Simulation summary

Calculations on thermal Ru ALD on a Ru(0001) substrate (precursor: Ru(ethylbenzene)(1,3-butadiene), first co-reactant: O$_{2}$, second co-reactant: H$_{2}$) (doses: 10 Pa for 2 s then 100 Pa for 10 s then 100 Pa for 10 s, with 5 s purges, PhEt: ethylbenzene) with a mean-field microkinetic model on rev-vdW-DF2 (worse than guessing on published processes) (remark: this model missed its lab check; the precursor already loosens a ligand as it lands; the model has no sink for the precursor's carbon, so any that stays limits growth; self-limited growth; may be a numerical spike) yield a net areal density of Ru atoms added per cycle at 300 °C of 1.7 atoms/nm².
With DD-PBE0, we obtain for missing oxygen atom in amorphous In-Ga-Zn oxide with In, Ga and Zn in the atomic ratio 5:1:6 (162-atom sample no. 2, Fermi level at the conduction band minimum, against ½O2) (remark: a learned potential made the glass; not checked against measurements; corrected for the glass's own relaxation) a formation energy at the most stable site in charge state +2 of 2.12 eV.
With rev-vdW-DF2//r2SCAN+rVV10, we obtain for the reaction O-H* + Hf(NMe2)4 → O-Hf(NMe2)3* + HNMe2 (Hf(NMe2)4 = tetrakis(dimethylamido)hafnium) at a full inhibitor layer of 2,2,6,6-tetramethyl-3,5-heptanedione (enol) (bound by Hthd + OH* → C11H19O2* + H2O; 1.4 per nm²), less one molecule per cell, on amorphous SiO$_{2}$ with 4.1 OH/nm² (1.45 nm² cell) (remark: not checked against measurements; from a constrained structure, not a true saddle; one patch of a glass that a learned potential made; the slab has a lower form) a transition-state energy relative to the separated reactants of -0.84 eV and a barrier height measured from the adsorbed state of 0.11 eV.
Calculations on one He atom in amorphous Al3O3N with r2SCAN+rVV10 (remark: not checked against measurements; a learned potential made the glass) yield a median permeation barrier over 5 cells (highest point on the lowest-barrier path through the glass, relative to the free gas) of 1.88 eV, a ZPE-corrected E$_{a}$ for permeation (energy maximum on the lowest-barrier route through the amorphous solid, relative to the free gaseous permeant, median of 5 cells) of 1.97 eV, a median diffusion activation energy E$_{D}$ (5 cells, maximum along the most favourable pathway through the glass, measured from the most stable site) of 1.59 eV and a zero-point-corrected migration barrier (maximum along the most favorable pathway through the glass, referenced to the deepest site, median of 5 simulation cells) of 1.62 eV.
With transition-state theory on r2SCAN+rVV10, we obtain for the reaction O-AlMe(OiPr)* → O-AlMe(OH)* + MeCH=CH2 (alkene elimination; following O-H* + AlMe2(OiPr) → O-AlMe(OiPr)* + CH4; the grafted Al is bonded to one O and one OH of the surface) on hydroxyl-covered α-Al$_{2}$O$_{3}$(0001) surface bearing 15.3 bridging OH groups nm⁻² (1.37 nm² cell) (remark: not checked against measurements) a common logarithm of the reaction rate constant over the barrier (s⁻¹) at T = 100 °C of -14.5, a common logarithm of the reaction rate constant over the barrier (s⁻¹) at T = 200 °C of -8.7, a common logarithm of the reaction rate constant over the barrier (s⁻¹) at T = 300 °C of -5.0 and a common logarithm of the reaction rate constant over the barrier (s⁻¹) at T = 400 °C of -2.3.
With binary-encounter-Bethe (BEB) theory on Hartree-Fock orbitals with an ωB97M-V threshold, we obtain for gaseous As(CF3) (name: (trifluoromethyl)arsenic) (remark: not checked against measurements) a σ$_{max}$ (total electron-impact ionization) of 7.52 Å² and an electron energy at the ionization cross section maximum of 92 eV.
With rev-vdW-DF2, we obtain for the SiI$_{2}$OC(CH$_{3}$)(CHC(CH$_{3}$)(O)) surface species on (011)-oriented, Si-terminated IrSi (axes chosen so that b < a < c) a sum of net atomic Bader charges over the adsorbate of -0.95 e, a Δφ on adsorption at 1.57 nm² per adsorbate of -0.17 eV and a maximum harmonic vibrational wavenumber of the adsorbate of 3064 cm^-1.
Calculations on Co substituting for Al at the Σ3 (112)[1-10] symmetric tilt grain boundary in CsCl-type NiAl (substituting for Al 1.3 Å from the boundary plane, one solute atom per 0.80 nm²) with r²SCAN (remark: not checked against measurements; may not be fully relaxed) yield an impurity segregation energy with respect to a substitutional lattice site in bulk NiAl (negative if bound) of -0.29 eV.